{"compound": "gamma-Si3N4", "space_group": "Fd-3m", "method": "DFT-PBEsol", "relative energy E_rel (reference: P31c structure) [meV/atom]": 77.65}